Calculations on an O atom (bonded to 3 In at 2.07 to 2.12 Å) in a-InGaZnO4 at a low density of 5.24 g/cm³ (defect-free, melt-quenched sample 1) with HSE06 on r²SCAN geometries (remark: such values missed their lab check; a learned potential made the glass) yield a ¹⁷O QCC (C_Q) of 5.05 MHz.